Calculated properties

With WC, we obtain for MnCr2O4 [I4_1md] (-1.5% biaxial strain in the (100) plane) a largest on-site spin moment of 4.237 Bohr magnetons.

With PET-OMAD-S (machine-learned potential), we obtain for HfZrCN [P4/mmm] a formation enthalpy of -1.52 eV/atom.